{"compound": "Ir₈In(100) surface", "space_group": "I4/mmm", "system": "8.2 Å thick layer", "method": "LDA", "mean density of states in a window of roughly ±0.2 eV centred on EF [states/eV per atom]": 1.466}